## amorphous-phase InGaZnO<sub>4</sub>, O atom (bonded to 1 Ga and 2 Zn; to 2 Ga and 2 Zn without the defect; 2.67 Å from the defect) at an O vacancy (charge +2; the missing O was bonded to 1 In, 2 Ga and 1 Zn; nearest metals In at 2.3 Å, Zn at 2.3 Å, Ga at 2.4 Å, Ga at 2.7 Å and Ga at 2.9 Å)
DFT-r2SCAN results
remark: not checked against measurements; a learned potential made the glass; includes a lasting rearrangement of the glass; without the cell's charged background, about 0.2 eV higher per unit of positive charge; with the core hole its sign may differ
initial-state O 1s binding-energy shift (relative to its element's mean in the defect-free film): -0.18 eV
initial-state O 1s binding-energy shift (relative to the same atom without the defect): -0.25 eV